Simulation summary

Formula & System & Method & Minimum Sc-Mo distance [angstrom] & Scandium solute charge by Bader partitioning [e] & Expansion normal to the boundary relative to the clean boundary [angstrom] \\
\hline
Sc-doped Σ7 (321)[$\bar{1}$11] symmetric tilt grain boundary of bcc Mo & occupying Mo lattice sites, 1.08 solutes per nm² & r²SCAN & 2.79 & 1.46 & 0.02 \\